amorphous oxide of In and Zn in the atomic ratio 1:3, O atom (neighbours Zn at 1.87 Å (which has 3 O), Zn at 2.06 Å (5 O), In at 2.09 Å (5 O), Zn at 2.13 Å (5 O); 2.45 Å from the defect) at an O vacancy (charge +2; the missing O was bonded to 1 In and 3 Zn; nearest metals Zn at 2.0 Å, Zn at 2.3 Å, In at 2.6 Å, Zn at 2.7 Å and Zn at 3.3 Å), 1 eV smearing, energy calibration from the experimental ZnO peak position by r2SCAN with half a core hole (remark: not checked against measurements; a learned potential made the glass) -> X-ray absorption cross-section σ at O K-edge peak 1 of 3 1.04 Mb, peak absorption cross section at the oxygen K edge (2nd peak out of 3) 0.78 Mb, maximum cross-section of the 3rd of 3 peaks in the O K-edge absorption spectrum 0.51 Mb
InGaZnO<sub>4</sub> (amorphous, quench rate = 3 K/ps), O atom (neighbours Ga at 2.00 Å (which has 5 O), Zn at 2.00 Å (4 O), Zn at 2.06 Å (4 O), In at 2.36 Å (6 O)), no defects, quench #3, broadening = 1 eV, energy calibrated to expt. ZnO peak by LAK with a full core hole on r2SCAN geometries (remark: not checked against measurements; a learned potential made the glass) -> X-ray absorption cross-section σ at O K-edge peak 1 of 3 1.31 Mb, peak absorption cross section at the oxygen K edge (2nd peak out of 3) 0.65 Mb, maximum cross-section of the 3rd of 3 peaks in the O K-edge absorption spectrum 0.62 Mb
amorphous indium gallium zinc oxide with an atomic ratio of In:Ga:Zn = 1:3:6, O atom (neighbours Ga at 1.93 Å (which has 4 O), Zn at 2.00 Å (4 O), Zn at 2.00 Å (4 O), In at 2.51 Å (5 O); 2.87 Å from the defect) at an O vacancy (charge +2; the missing O was bonded to 1 In and 2 Zn; nearest metals In at 2.3 Å, Zn at 2.6 Å, Zn at 2.9 Å, Zn at 2.9 Å and Zn at 3.1 Å), 1 eV smearing, energy calibration from the experimental ZnO peak position by r2SCAN with half a core hole (remark: not checked against measurements; a learned potential made the glass) -> maximum cross section σ<sub>max</sub> of the sole O K-edge absorption peak 1.47 Mb
amorphous In-Ga-Zn oxide (In:Ga:Zn = 1:3:2), O atom (of a hydroxyl; neighbours Zn at 2.03 Å (which has 5 O), In at 2.11 Å (6 O), Zn at 2.23 Å (6 O); H at 0.967 Å; 0.97 Å from the defect) at interstitial H (charge +1; as a hydroxyl; nearest metals Zn at 2.4 Å, In at 2.4 Å, Zn at 2.5 Å, Zn at 2.7 Å and Zn at 2.7 Å), 1 eV broadening, energy scale calibrated to ZnO's measured peak by r2SCAN with a full core hole (remark: not checked against measurements; a learned potential made the glass) -> X-ray absorption cross-section σ at O K-edge peak 1 of 3 1.27 Mb, peak absorption cross section at the oxygen K edge (2nd peak out of 3) 0.99 Mb, maximum cross-section of the 3rd of 3 peaks in the O K-edge absorption spectrum 0.85 Mb
amorphous Ga2O3, O atom (neighbours Ga at 1.86 Å (which has 4 O), Ga at 1.90 Å (4 O), Ga at 1.94 Å (5 O)), defect-free, quenched sample 4, 1 eV broadening, energy scale calibrated to ZnO's measured peak by r2SCAN with a full core hole (remark: not checked against measurements; a learned potential made the glass) -> X-ray absorption cross-section σ at O K-edge peak 1 of 2 1.72 Mb, peak absorption cross section at the oxygen K edge (2nd peak out of 2) 0.98 Mb
amorphous indium gallium zinc oxide with an atomic ratio of In:Ga:Zn = 5:1:3, O atom (neighbours Zn at 2.01 Å (which has 4 O), In at 2.13 Å (5 O), In at 2.15 Å (5 O), Zn at 2.16 Å (4 O); 2.31 Å from the defect) at an O vacancy (charge +2; the missing O was bonded to 2 In, 1 Ga and 1 Zn; nearest metals In at 2.3 Å, In at 2.3 Å, Zn at 2.5 Å, Ga at 2.9 Å and In at 3.3 Å), 1 eV smearing, energy calibration from the experimental ZnO peak position by LAK with a full core hole on r2SCAN geometries (remark: not checked against measurements; a learned potential made the glass; the structure isn't a minimum in HSE06; includes a lasting rearrangement of the glass) -> X-ray absorption cross-section σ at O K-edge peak 1 of 2 0.85 Mb, peak absorption cross section at the oxygen K edge (2nd peak out of 2) 0.65 Mb
amorphous indium gallium zinc oxide with an atomic ratio of In:Ga:Zn = 10:1:1, O atom (neighbours Zn at 1.93 Å (which has 4 O), In at 2.01 Å (4 O), In at 2.08 Å (6 O)), no defects, quench #4, broadening = 1 eV, energy calibrated to expt. ZnO peak by LAK with a full core hole on r2SCAN geometries (remark: not checked against measurements; a learned potential made the glass) -> X-ray absorption cross-section σ at O K-edge peak 1 of 3 0.93 Mb, peak absorption cross section at the oxygen K edge (2nd peak out of 3) 0.59 Mb, maximum cross-section of the 3rd of 3 peaks in the O K-edge absorption spectrum 0.40 Mb
amorphous oxide of In and Zn in the atomic ratio 1:1, O atom (of a hydroxyl; neighbours In at 2.12 Å (which has 5 O), In at 2.16 Å (5 O), Zn at 2.46 Å (5 O); H at 1.040 Å; 1.04 Å from the defect) at interstitial H (charge +1; as a hydroxyl; nearest metals Zn at 2.4 Å, In at 2.5 Å, Zn at 2.6 Å, In at 2.7 Å and Zn at 2.7 Å), 1 eV smearing, energy calibration from the experimental ZnO peak position by LAK with a full core hole on r2SCAN geometries (remark: not checked against measurements; a learned potential made the glass; includes a lasting rearrangement of the glass) -> X-ray absorption cross-section σ at O K-edge peak 1 of 4 0.63 Mb, peak absorption cross section at the oxygen K edge (2nd peak out of 4) 0.69 Mb, maximum cross-section of the 3rd of 4 peaks in the O K-edge absorption spectrum 1.56 Mb, oxygen K-edge X-ray absorption cross section at peak 4 of 4 0.41 Mb